Calculated properties

The reaction H* + H* → H2(g) (recombinative desorption) at neighbouring atoms of two dimers in one row (Ge-H and Ge-H) on otherwise clean Ge(001)-2×1 in which the first atom's dimer partner is one As atom (A = 2.56 nm² per surface cell) was studied in RPBE//r²SCAN+rVV10 (remark: not checked against measurements), where its reaction energy to the separated products equals 0.76 eV, its reaction energy to the adsorbed products, before desorption equals 0.79 eV and its energy of desorption of the gaseous product equals -0.03 eV. Within ωB97M-V//r²SCAN+rVV10, the reaction O-H* + Hf(OtBu)4 → O-Hf(OtBu)3* + tBuOH (Hf(OtBu)4 = tetrakis(tert-butoxo)hafnium) at a full inhibitor layer of (dimethylamino)trimethylsilane (bound by SiMe3(NMe2) + H* → SiC3H9* + C2H7N; 2.8 per nm²) on non-crystalline SiO₂ with 4.1 surface OH groups per square nanometer (A = 1.45 nm² per cell) (remark: not checked against measurements; one patch of a glass that a learned potential made; the slab has a lower form) is found to have a reaction energy from the separated reactants to the separated products of 0.63 eV. Within rev-vdW-DF2, the surface reaction CH₂CH_ads → CH₂C_ads + H_ads on RhAl(110), Al/Rh termination (remark: not checked against measurements) is found to have a reaction energy with each species adsorbed separately of 0.13 eV. Within optB88-vdW//rev-vdW-DF2, the surface reaction SiI₂OC(CH₃)(CHC(CH₃)(O))(ads) → SiIOC(CH₃)(CHC(CH₃)(O))(ads) + I(ads) on MnP-type RhSi(011) with Si termination (lattice parameters b < a < c) (remark: not checked against measurements) is found to have a reaction energy with each species adsorbed separately of -0.52 eV.